DFT results

1. amorphous In-Zn oxide (In:Zn = 1:3), Zn atom (neighbours O at 1.92, 1.97 and 2.27 Å; H at 1.59 Å; nearest metal Zn at 2.56 Å; 1.59 Å from the defect) at interstitial H (charge -1; as H on metal; nearest metals Zn at 1.6 Å, Zn at 1.7 Å, In at 3.0 Å, Zn at 3.0 Å and In at 3.1 Å): LAK on r2SCAN geometries (remark: such values missed their lab check; a learned potential made the glass; the structure isn't a minimum in HSE06; usually not the lowest form at this charge) ⁶⁷Zn C_Q 45.0 MHz, quadrupole asymmetry parameter η 0.70